r²SCAN run on ordered Na₀.₅Li₀.₅Ba₂.₅Ca₀.₅N (space group Amm2) (remark: doubtful: it includes the strain energy of another functional's geometry) finished: energy of mixing from NaLiBa6N2 and NaLiCa6N2 in the P-6m2 structure = 10.97 meV/atom